Calculated properties

## thermal ALD of TaN on N-terminated ε-TaN(10-11) from Ta(CH3)3Cl2, then NH3, then H2, doses: 10 Pa for 2 s then 100 Pa for 10 s then 100 Pa for 10 s, with 5 s purges
a mean-field microkinetic model on rev-vdW-DF2 (worse than guessing on published processes) results
remark: this model missed its lab check; the model lacks some of a nitride's states, so a lack of growth may be false; growth from the precursor alone may be false; the model has no sink for the precursor's carbon, so any that stays limits growth; by-products leave only because the model's crowding weakens their binding; self-limited growth; the amount may depend on the film's assumed reach
net growth per cycle (GPC) of N at 300 °C: 1.5 atoms/nm²
net growth per cycle (GPC) of Ta at 300 °C: 1.3 atoms/nm²
net growth per cycle (GPC) of N at 400 °C: 2.8 atoms/nm²
net growth per cycle (GPC) of Ta at 400 °C: 2.8 atoms/nm²